* Zr6BiSb (space group Pm-3), Sn substituting for Sb, 1 in 8: r2SCAN meta-GGA DOS within ~0.4 eV of EF 1.240 states/eV per atom
* NbW₈ (space group I4/mmm): HSE06 hybrid DFT calculated electronic band gap 0.0 eV